Simulation summary

crystal; symmetry; theory; E_f [eV/atom]
tetragonal OsCoRbP2; I-4m2, no. 119; r2SCAN; -0.57
orthorhombic CoLaSi3; Cmmm, no. 65; r2SCAN; -0.52
orthorhombic Gd2TeSe2; Immm, no. 71; r2SCAN+rVV10; -1.96
Ba5Ge2Si; I4/mcm; r2SCAN; -0.56